Q: What does OFR2 give for ZrNH (P4/nmm)?
A: The calculated band-gap energy is 0.25 eV.

Q: What does rMS-RPBEl give for TaTi2Se4Te2 (P3m1) (-2% (0001) biaxial strain)?
A: The calculated band-gap energy is 0.00 eV.